Calculated properties

## Pd6Ni2AgSn3 (C2/m)
DFT (r2SCAN) results
remark: doubtful: it includes the strain energy of another functional's geometry
excess enthalpy over a mechanical mixture of P4/mmm Pd2NiSn and P4/mmm Pd2AgSn: 6.162 meV per atom